Computed values

Formula & Space group & Method & Result \\
\hline
Ca4H6O & P42/nmc & r2SCAN + spin-orbit coupling & spin splitting ΔE_VB 0.00 meV; spin-splitting coefficient α_VB 0.00 eV Å; spin splitting of the conduction band 0.00 meV; k-linear conduction-band spin-splitting coefficient 0.00 eV Å \\
NbNiGa & F4̄3m & r²SCAN & elastic shear modulus 92.8 GPa; elastic modulus 236 GPa; Poisson's ratio 0.27; theoretical density 7.90 g cm⁻³; bulk modulus B 171 GPa; A^U 0.01 \\
Rh₅Si₃ & Pbam & r²SCAN & nearest-neighbour Rh–Si distance 2.33 Å \\
NH₄NaMnP₂O₇·3H₂O & Cc & r2SCAN+U & Mn 3d electron count per atom (filled states) 5.2; mean energy of the filled manganese 3d states measured from the valence band edge -1.89 eV; P 3p electron count per atom (filled states) 1.1; mean energy of the filled phosphorus 3p states measured from the valence band edge -6.11 eV; O 2p electron count per atom (filled states) 5.1; mean energy of the filled oxygen 2p states measured from the valence band edge -4.12 eV \\